Calculated properties

With r2SCAN+rVV10, we obtain for AlBS3 [#36] a rigidity modulus of 33.5 GPa, an E of 82.4 GPa, a ν of 0.23, a calculated density of 2.66 g/cm3, a bulk modulus of 37.4 GPa and a universal anisotropy factor AU of 7.1. Calculations on Cu3LaNi4O12 [#204] with r2SCAN+U yield a rigidity modulus of 93.2 GPa, an E of 242 GPa, a ν of 0.30, a calculated density of 6.58 g/cm3, a bulk modulus of 198 GPa and a universal anisotropy factor AU of 0.01. Calculations on Mn2Co5SiB2 [P4/mbm] with r2SCAN meta-GGA yield a rigidity modulus of 132 GPa, an E of 334 GPa, a ν of 0.26, a calculated density of 7.66 g/cm3, a bulk modulus of 235 GPa and a universal anisotropy factor AU of 0.29. Calculations on Ag2BaGa2 [#129] with r2SCAN meta-GGA yield a rigidity modulus of 12.1 GPa, an E of 33.9 GPa, a ν of 0.40, a calculated density of 6.96 g/cm3, a bulk modulus of 54.6 GPa and a universal anisotropy factor AU of 4.1. Calculations on Sr3Mn2TiO9 [P-3m1] with r2SCAN+U yield a rigidity modulus of 127 GPa, an E of 310 GPa, a ν of 0.23, a calculated density of 5.55 g/cm3, a bulk modulus of 189 GPa and a universal anisotropy factor AU of 0.01. With r2SCAN meta-GGA, we obtain for GaNTi2Zr [#123] a rigidity modulus of 73.3 GPa, an E of 191 GPa, a ν of 0.30, a calculated density of 5.98 g/cm3, a bulk modulus of 161 GPa and a universal anisotropy factor AU of 0.97. Calculations on LaTeF [P-6m2] with r2SCAN meta-GGA yield a rigidity modulus of 38.8 GPa, an E of 99.0 GPa, a ν of 0.28, a calculated density of 6.48 g/cm3, a bulk modulus of 73.0 GPa and a universal anisotropy factor AU of 0.12. Calculations on TaNb8 [I4/mmm] with r2SCAN meta-GGA yield a rigidity modulus of 30.8 GPa, an E of 87.4 GPa, a ν of 0.42, a calculated density of 9.45 g/cm3, a bulk modulus of 178 GPa and a universal anisotropy factor AU of 1.6.